Rb2CdF2Cl2 (space group I4/mmm) | r2SCAN meta-GGA | harmonic mean of the directional hole effective masses 4.051 m_e
(11-20)-oriented Hf2NiCu3Ga2 surface (space group P3m1), film 8.2 angstroms in thickness | HSE06 hybrid DFT | calculated band gap 0.00 eV
chromium oxide trifluoride (space group P41), manganese on the chromium site (Mn(Cr)), substitution level 1/8 | DFT (PBEsol) | calculated energy gap between occupied and unoccupied states 0.164 eV
Cs2SrZn2S4 (space group C2/m) | HISS | calculated band gap 3.86 eV